Simulation summary

LDA predicts that the (10-10) surface of MgNi (space group P63/mmc) (4.3 Å film) (remark: doubtful: it includes the strain energy of another functional's geometry) has a surface energy of 1.85 J m⁻².

MS-PBEl predicts that the InAl₂NAs₂ (010) surface (space group Cm) (t_film = 5.6 Å) (remark: doubtful: it includes the strain energy of another functional's geometry) has a surface energy of 0.60 J m⁻².

r²SCAN gives the Si₅CGe₄ (010) surface (space group Cm) (t_film = 7.5 Å) (remark: doubtful: it includes the strain energy of another functional's geometry) a surface energy of 1.27 J m⁻².

r²SCAN predicts that the InAl₂NP₂ (100) surface (space group I-4m2) (t_film = 9.4 Å) has a surface energy of 0.74 J m⁻².

r²SCAN+rVV10 gives the RuIr₄Co₃ (110) surface (space group P4/mmm) (t_film = 7.5 Å) (remark: doubtful: it includes the strain energy of another functional's geometry) a surface energy of 3.18 J m⁻².

PET-OMAD-S (machine-learned potential) gives the K₂CdSnS₄ (100) surface (space group I-4) (t_film = 18.1 Å) a surface energy of 0.21 J m⁻².

r²SCAN predicts that the Cu3Au-type CrPt₃ (311) surface (t_film = 3.5 Å) (remark: doubtful: it includes the strain energy of another functional's geometry) has a surface energy of 2.09 J m⁻².

HSE06 predicts that the Eu₂PBr (10-10) surface (space group R-3m) (t_film = 7.3 Å) (remark: doubtful: it includes the strain energy of another functional's geometry) has a surface energy of 0.72 J m⁻².

r²SCAN gives the (110) surface of Ba3Ga4Si2 (space group C2/m) (12.1 Å film) a surface energy of 0.84 J m⁻².

LDA predicts that the Ir₃Ni (110) surface (space group Pmmm) (t_film = 4.4 Å) (remark: doubtful: it includes the strain energy of another functional's geometry) has a surface energy of 3.21 J m⁻².

optPBE-vdW gives the InGa₃PAs₃ (010) surface (space group P1) (t_film = 8.1 Å) (remark: doubtful: it includes the strain energy of another functional's geometry) a surface energy of 0.62 J m⁻².

PBEsol predicts that the HfZr₄C₄N (110) surface (space group I4/mmm) (t_film = 9.3 Å) has a surface energy of 1.75 J m⁻².

MACE-MPA-0 (machine-learned potential) gives the (110) surface of TiNi2Cu (space group P4/mmm) (4.3 Å film) a surface energy of 1.47 J m⁻².

r²SCAN predicts that the ZrAuZn₂ (110) surface (space group Fm-3m) (t_film = 4.5 Å) has a surface energy of 1.15 J m⁻².

HSE06 gives the IrSbS (010) surface (space group Pca2₁) (t_film = 12.0 Å) a surface energy of 1.71 J m⁻².

HSE06 gives the Cu₂GeS₃ (010) surface (space group Imm2) (t_film = 16.5 Å) (remark: doubtful: it includes the strain energy of another functional's geometry) a surface energy of 0.27 J m⁻².